crystal; system; theory; remark; energy change on adsorption of the intact molecule (negative if bound) [eV]
a-TiO2 with 4.1 OH nm⁻², bearing O-Ru(C5H5)(CO)2* from O-H* + CpRu(CO)2Et → O-Ru(C5H5)(CO)2* + C2H6; H2 adsorbed, supercell area of 1.46 nm²; ωB97M-V//r2SCAN+rVV10; "not checked against measurements; one patch of a glass that a learned potential made"; -0.11
bare TiN(100); "(1,3-cyclohexadiene)(p-cymene)ruthenium adsorbed on a full inhibitor layer of aniline (bound by aniline → C6H6N* + ½ H2; 4.5 per nm²), 1.78 nm² cell"; optB88-vdW//r2SCAN+rVV10; not checked against measurements; -0.83